With r²SCAN+U, we obtain for Cs9Mn5F24 (space group I4/mmm) (remark: the magnetic order is undecided) a highest magnetic moment on any atom of 3.38 μ_B, a μ_0M_s of 0.06 T and a min(E_non-FM) − E_FM of -10 meV per magnetic atom. Calculations on Al17Mo4S32 (space group #35) with r2SCAN (remark: the magnetic order is undecided) yield a highest magnetic moment on any atom of 0.19 μ_B and a μ_0M_s of 0.01 T. With PBEsol+DMFT at 600 K with a fixed double counting, we obtain for Mn4Al5Si3 (space group #99) (double counting: fixed, kelvin: 600) a smaller of the magnetic-ion shares of the valence and conduction band edge states in DMFT, taken as 0 when no gap exists or a wide band sets it of 0.0 % and a mean long-time local moment on manganese in dynamical mean-field theory of 0.4 μ_B. Calculations on AgAlSi2S6 (space group #9) with PBE yield an average volume per atom of 24 A^3/atom. With r²SCAN+rVV10, we obtain for rocksalt scandium monoselenide a density ρ of 5.11 g cm⁻³, a cohesive energy per atom of 5.29 eV per atom and a total density of states (TDOS) at E_F of 0.585 per eV per atom. With r²SCAN+rVV10, we obtain for RbCrS2 (space group #166) a calculated direct gap E_g^dir of 1.92 eV. With PBE, we obtain for Li2SnN2 (space group #164) an average volume per atom of 10 A^3/atom. Calculations on SbTe2 (space group #12) with r²SCAN+rVV10 yield a formation enthalpy of -0.1 eV per atom.